Within r²SCAN+rVV10, V_Ga[0] in trigonal GaGeSb [#164] is found to have a change of the net moment by a vacancy of 0.00 μB.

Within r²SCAN, V_O[0] in orthorhombic La₂W₃O₁₂ [#60] is found to have a change of the net moment by a vacancy of 0.00 μB.

Within r²SCAN+rVV10, V_Te[0] in orthorhombic La₃GaTe₂ [#70] is found to have a change of the net moment by a vacancy of 0.00 μB.

A neutral Mn vacancy in Mn3Pd5Sn2 [R-3m] was studied in r²SCAN, where its change of the net moment by a vacancy equals -4.34 μB.

Within r²SCAN, a neutral Bi vacancy in La3BiO7 [Cmcm] is found to have a change of the net moment by a vacancy of 1 μB.

A neutral Sn vacancy in Pt3Sn2 [Cmcm] was studied in r²SCAN, where its change of the net moment by a vacancy equals 0.00 μB.

Within r²SCAN, a neutral Fe vacancy in Fe3Ir4 [I4/mmm] is found to have a change of the net moment by a vacancy of -3.26 μB.

V_Mg[0] in trigonal Mg₂Rh₃Bi [#164] was studied in r²SCAN, where its change of the net moment by a vacancy equals 0.00 μB.

Within r²SCAN, a neutral N vacancy in Li3Ba2TaN4 [C2/c] is found to have a change of the net moment by a vacancy of 1 μB.

V_Ag[0] in tetragonal AgCuZnSiTe₄ [#82] was studied in r²SCAN+rVV10, where its change of the net moment by a vacancy equals 0.00 μB.

V_Zn[0] in tetragonal ThPt₂Zn₄ [#136] was studied in r²SCAN, where its change of the net moment by a vacancy equals 0.00 μB.

Within r²SCAN+rVV10, V_Te[0] in monoclinic Cu₂ScTe₃ [#12] is found to have a change of the net moment by a vacancy of 0.00 μB.

A neutral Zn vacancy in Na2ZnSiO4 [Pc] was studied in r²SCAN, where its change of the net moment by a vacancy equals 2 μB.

Within r²SCAN, V_Mo[0] in orthorhombic Gd₄Mo₄O₁₁ [#55] is found to have a change of the net moment by a vacancy of 0.08 μB.

Within r²SCAN, V_O[0] in monoclinic Ra₂Ru₃O₈ [#12] is found to have a change of the net moment by a vacancy of 0.00 μB.

Within r²SCAN+rVV10, V_Bi[0] in orthorhombic Cs₂Au₃Bi₅ [#72] is found to have a change of the net moment by a vacancy of 0.00 μB.

Within r²SCAN, a neutral O vacancy in Ca2Ir2O7 [Fd-3m] is found to have a change of the net moment by a vacancy of -3.01 μB.

A neutral O vacancy in CuO [P42/mmc] was studied in r²SCAN, where its change of the net moment by a vacancy equals 2 μB.

V_Zn[0] in triclinic Zn₇Mo₆O₂₄ [#2] was studied in r²SCAN+U, where its change of the net moment by a vacancy equals 0.00 μB.

Within r²SCAN, Va_V[0] in orthorhombic TaVB₃ [#63] is found to have a change of the net moment by a vacancy of 0.00 μB.

Within r²SCANh, a neutral Se vacancy in Ag2ZnSnSeS3 [Cm] is found to have a change of the net moment by a vacancy of 0.00 μB.

Within r²SCAN, V_Sn[0] in orthorhombic KPdSn₂ [#63] is found to have a change of the net moment by a vacancy of 0.00 μB.

V_Tm[0] in tetragonal Tm₄RuCd₃ [#123] was studied in r²SCAN (remark: 4f moments left out), where its change of the net moment by a vacancy equals 0.00 μB.

V_S[0] in monoclinic Cu₂CdSnTe₂S₂ [#5] was studied in r²SCAN+rVV10, where its change of the net moment by a vacancy equals 0.00 μB.